{"compound": "Mg4NiCu", "space_group": "P4/mcc", "system": "(101) facet, 6.0 Å film", "method": "r²SCAN", "mean density of states in a window of roughly ±0.2 eV centred on EF [states/eV per atom]": 0.550}
{"compound": "platinum monoboride (PtB)", "space_group": "I4/mmm", "system": "(100) facet, 3.8 Å film", "method": "HSE", "remark": "doubtful", "mean density of states in a window of roughly ±0.2 eV centred on EF [states/eV per atom]": 0.328}
{"compound": "BaAg2GaSn", "space_group": "P4/nmm", "system": "(100) facet, 7.1 Å film", "method": "r²SCAN", "remark": "doubtful", "mean density of states in a window of roughly ±0.2 eV centred on EF [states/eV per atom]": 0.457}
{"compound": "UPS", "space_group": "P4/nmm", "system": "(100) facet, 3.7 Å film", "method": "GGA-PBEsol", "mean density of states in a window of roughly ±0.2 eV centred on EF [states/eV per atom]": 1.506, "DOS spin polarization near EF [%]": 94.66, "max. atomic spin moment ms [μ_B]": 2.011}
{"compound": "Pu", "space_group": "Fddd", "system": "(110) surface, 10.3 Å film", "method": "r²SCAN", "mean density of states in a window of roughly ±0.2 eV centred on EF [states/eV per atom]": 2.219}
{"compound": "CaNiAl", "system": "(010) thin film, about 8 Å thick (on the ordered crystal's own axes)", "method": "HSE", "mean density of states in a window of roughly ±0.2 eV centred on EF [states/eV per atom]": 0.319}
{"compound": "V2IrC", "space_group": "R3m", "system": "(11-20) facet, 8.5 Å film", "method": "HSEsol", "mean density of states in a window of roughly ±0.2 eV centred on EF [states/eV per atom]": 0.536}
{"compound": "NbMo3S8", "space_group": "Cm", "system": "nanosheet, 2 layers", "method": "mBEEF", "mean density of states in a window of roughly ±0.2 eV centred on EF [states/eV per atom]": 0.284}
{"compound": "TaVW4", "space_group": "P4/mmm", "system": "(110) facet, 8.9 Å film", "method": "r2SCAN+SOC", "mean density of states in a window of roughly ±0.2 eV centred on EF [states/eV per atom]": 0.674}
{"compound": "Cu2InSe2S", "space_group": "Cc", "system": "(010) facet, 11.7 Å film", "method": "GGA-PBEsol", "mean density of states in a window of roughly ±0.2 eV centred on EF [states/eV per atom]": 0.610}
{"compound": "Ti3Mo2Pt", "space_group": "P4/mmm", "method": "r²SCAN", "mean density of states in a window of roughly ±0.2 eV centred on EF [states/eV per atom]": 0.928}
{"compound": "SrMgPt2Si2", "space_group": "P-3m1", "system": "(10-10) surface, 11.0 Å film", "method": "r²SCAN", "remark": "doubtful", "mean density of states in a window of roughly ±0.2 eV centred on EF [states/eV per atom]": 0.465}